Computed values

crystal, space group, system, functional, result
ZrSe2Cl2, C2/m, -, HSE06+D3, "calculated direct gap Eg,dir 1.990 eV"
NbNiSn, P63/mmc, "Sb incorporated on the Sn sublattice, 1 in 12", r²SCAN+SOC, density of states within about 0.4 eV of the Fermi energy 0.791 states/eV per atom